intermetallic LaSc2In3 (space group P4/mmm)
functional: GGA-PBEsol
lattice constant a: 3.592 Å
lattice constant c: 11.19 Å

zirconium molybdenum nitride (ZrMoN2) (space group R-3), V(Mo)^{0} center (site 2 of 2), supercell size: 48 atoms, reference: pure elements
functional: LDA
remark: doubtful: it includes the strain energy of another functional's geometry
E_form: 2.18 eV

intermetallic La2AgCu3Al4 (space group P-4m2), Cu(Al)^{0} center (site 3 of 3), supercell size: 30 atoms, reference: pure elements
functional: r2SCAN+SOC
E_form: 0.99 eV

BeH2 (space group I-42d), (110) surface, 5.6 Å film
functional: GGA-PBEsol
surface energy σ: 1.02 J/m^2

intermetallic PdAu4In (space group C2/m), (100) surface, t_film = 8.7 Å
functional: r²SCAN
mean nearest-neighbour distance: 2.802 Å
z_max − z_min of the slab's atomic positions: 7.087 Å
shortest interatomic distance: 2.774 Å

manganese iron nitride (MnFe3N4) (space group I-42m), Co(Mn) center, 1 of 4 replaced
functional: r²SCAN
energy of substitution: 0.48 eV

strontium silver bismuth antimonide (Sr2Ag4BiSb3) (space group P-4m2), Ge(Sb) center (4-fold site), 1 of 12 replaced
functional: PET-MAD-S 1.6 (machine-learned potential)
energy of substitution: 0.37 eV

ordered Ta0.5Nb2.5GaN (space group Amm2)
functional: r²SCAN
density ρ: 9.326 g cm⁻³
mean nearest-neighbour distance: 2.266 Å
lattice constant a: 8.292 Å
b: 3.303 Å
lattice constant c: 10.57 Å
average distance between Ta and its 2 nearest neighbours: 2.117 Å

Zr3Hf3S2Se10 (space group Cm)
functional: GLLB-SC
remark: doubtful
CBM effective mass: 0.56 mₑ

Ge5Si2C (space group Cm)
functional: r²SCAN
lattice constant a: 12.52 Å
b: 3.780 Å
lattice constant c: 6.569 Å

lead telluride (PbTe2) (space group Pnnm), (001) surface, t_film = 11.8 Å
functional: HSE06
ionization energy: 4.63 eV

Zr3Rh2AuAl3 (space group P-62m), (10-10) surface, 6.3 Å film
functional: r²SCAN
surface energy σ: 2.11 J/m^2

Cu2AuSiS4 (space group I-42m), Si(S)^{0} center, supercell size: 32 atoms, reference: pure elements
functional: r2SCAN+SOC
remark: doubtful: it includes the strain energy of another functional's geometry
E_form: 1.84 eV

ordered Cd0.5Zn0.5O (space group I-42d), V(Cd)^{0} center, calculated in a cell of 32 atoms
functional: r²SCAN
calculated largest energy gap near the Fermi level: 0.352 eV
calculated energy gap between occupied and unoccupied states: 0.000 eV

Cs3MnI5 (space group I4/mcm), neutral Cs vacancy (11-fold site), 36-atom cell
functional: HSE06
calculated largest energy gap near the Fermi level: 4.304 eV
calculated energy gap between occupied and unoccupied states: 0.000 eV
total magnetic moment per cell: 19 Bohr magnetons
largest local spin magnetic moment μ_spin: 4.584 Bohr magnetons

Rb2TlTb3S6 (space group C2/m)
functional: r²SCAN
E_f: -2.07 eV atom⁻¹

Ba6GaBiSb (space group P-6)
functional: GGA-PBEsol
average DOS within approximately ±0.4 eV of the Fermi level: 1.014 states/eV per atom
formation energy referenced to the P-62m phases of Ba6GaSb2 and Ba6GaBi2: 0.294 meV/atom

hafnium sulfide (Hf2S) (space group P6_3/mmc), Co(Hf) center, 1 of 16 replaced
functional: PET-OMat-S (machine-learned potential)
energy of substitution: 1.54 eV

scandium rhodium platinum boride (ScRh2PtB) (space group P2/m), Zn(Pt) center, 1 of 6 replaced
functional: HSE06
remark: doubtful: it includes the strain energy of another functional's geometry
energy of substitution: 1.94 eV

ordered Pb2SnSTe0.5Se1.5 (space group Amm2)
functional: HSE06
remark: doubtful: the cell and its end members may not have kept one structure
formation energy referenced to the I4/mmm phases of Pb2SnSSe2 and Pb2SnSTe2: 7.708 meV/atom

antifluorite Mg2C, Rh(Mg) center, 3.85% Rh doping
functional: HSE06
remark: doubtful: the cell's symmetry or starting geometry may have kept it from a lower structure
calculated largest energy gap near the Fermi level: 0.765 eV
calculated energy gap between occupied and unoccupied states: 0.765 eV
total magnetic moment per cell: 3 Bohr magnetons
largest local spin magnetic moment μ_spin: 1.412 Bohr magnetons

Zn3Se2Te (space group I-4m2), (100) surface, t_film = 4.1 Å
functional: HSE06
mean nearest-neighbour distance: 2.421 Å
z_max − z_min of the slab's atomic positions: 3.098 Å
shortest interatomic distance: 2.377 Å

HfW3C4 (space group C2/m), (010) surface, 6.2 Å film
functional: GGA-PBEsol
average DOS within approximately ±0.2 eV of the Fermi level: 0.504 states/eV per atom

ordered LaPt2Sn0.5Si1.5 (space group P-4m2)
functional: r²SCAN
average DOS within approximately ±0.4 eV of the Fermi level: 0.476 states/eV per atom

TaSSe, neutral S vacancy in a sheet, 36-atom cell, from the pure elements
functional: GGA-PBEsol
remark: doubtful
E_form: 2.40 eV

ordered Zn0.75Cd0.25S0.25Se0.5Te0.25 (space group Ima2)
functional: HSE06
density ρ: 5.180 g cm⁻³
mean nearest-neighbour distance: 2.469 Å
lattice constant a: 8.281 Å
b: 8.281 Å
lattice constant c: 11.71 Å
average distance between Cd and its 4 nearest neighbours: 2.645 Å

chromium gallium carbide (Cr2GaC) (space group R3m)
functional: HSE06
average DOS within approximately ±0.2 eV of the Fermi level: 0.280 states/eV per atom
mean Fermi velocity ⟨v_F⟩: 4.482 10⁵ m/s

ordered In0.75Al0.25Sb (space group C2/m), (100) surface, t_film = 7.0 Å
functional: r²SCAN
surface energy σ: 0.51 J/m^2

palladium zinc oxide (Pd3Zn2O8) (space group C2/m)
functional: GGA-PBEsol
remark: doubtful
CBM effective mass: 0.88 mₑ

RbKTeF6 (space group P3), neutral Cu interstitial, 27-atom cell
functional: HSE06
calculated energy gap between occupied and unoccupied states: 2.776 eV
total magnetic moment per cell: 1 Bohr magnetons
largest local spin magnetic moment μ_spin: 0.598 Bohr magnetons

intermetallic CoPd2 (space group Immm), (001) surface, t_film = 8.1 Å
functional: r²SCAN
surface energy σ: 1.74 J/m^2

intermetallic Au6Cu3Ga2 (space group P-1), (100) surface, t_film = 13.7 Å
functional: TM
remark: doubtful: it includes the strain energy of another functional's geometry
surface energy σ: 1.41 J/m^2